First-principles data

HSE06 predicts that MnGe4S5 [I4, tetragonal] (ferromagnetic (101) sheets with alternating magnetization) has a magnetic moment of 0.00 μ_B/atom.